Calculated properties

formula, symmetry, method, G_Hill [GPa], Young's modulus (Voigt–Reuss–Hill average) [GPa], VRH Poisson's ratio
ZrTiSn2S8, P2, MACE-MPA-0+D3(BJ) (machine-learned potential), 23.17, 59.13, 0.276